| crystal | symmetry | method | E_f [eV per atom] |
|---|---|---|---|
| Br₂CaH₄O₂ | No. 12 | PBEsol | -1.49 |
| NbMoRuIr | F-43m | PET-OMat-S (machine-learned potential) | 0.08 |